Simulation summary

Crystal, Symmetry, Case, Theory, Remark, Result
trigonal AlInSrGe2, #156, "(11-20) surface, slab thickness = 4.4 Å", optB88-vdW, -, calculated energy gap 0.45 eV
tetragonal Al4Cu15Ag, #123, -, r2SCAN+D4, -, ΔHf -0.13 eV/atom
orthorhombic PdRh4, #71, "(001) surface, slab thickness = 20.2 Å", r2SCAN+D3(BJ), -, surface energy 3.17 J m⁻²
tetragonal Al5CoCr, #123, "neutral point defect Vac_Co, simulation box of 28 atoms", PBEsol+DMFT, -, maximum long-time d-shell magnetic moment in the paramagnetic phase 2.677 μB; highest instantaneous on-site magnetic moment of the d electrons 3.133 μB
monoclinic AlBN2, #7, "(010) surface, slab thickness = 5.6 Å", DFT (PBEsol), -, ionization potential 5.07 eV
TaPt2, Immm, "(110) surface, 11.4 Å film", vdW-DF-cx, -, electronic density of states near the Fermi level (within about 0.2 eV) 0.500 states/eV per atom
rhombohedral Co6Ru, #148, "(10-11) surface, slab thickness = 8.3 Å", SevenNet-l3i5 (machine-learned potential), -, surface energy 2.90 J m⁻²
Rb2SiF6, Fm-3m, "(110) surface, 5.9 Å film", HSE06@PBE, -, calculated min. direct gap 8.632 eV
orthorhombic CdMgTe2, #31, "neutral point defect Vac_Cd, simulation box of 32 atoms", DFT (r2SCAN), -, mean outward relaxation of the nearest neighbours around the defect -0.197 Å; largest host-atom relaxation distance 0.249 Å
Co6GaAl5, Cmmm, "neutral Co vacancy (next to 6 Al and 2 Ga), 36-atom cell", HSEsol, "doubtful: the average over energy may be far from the value at the Fermi level itself, and can even change the other way", electronic density of states near the Fermi level (within about 0.4 eV) 0.199 states/eV per atom
WMoS3Se, -, "As substituting for S (site 2 of 3) in a sheet, 5.56% As", hybrid DFT (HSE06), -, calculated largest gap near EF 1.926 eV; calculated HOMO-LUMO gap 0.000 eV
BaRuPF, P4/nmm, -, DFT (r2SCAN), -, unit-cell edge length a 4.082 Å; c-axis length 9.363 Å; volumetric mass density 6.139 g/cc; mean nearest-neighbour distance 2.471 Å; separation of the closest pair of atoms 2.334 Å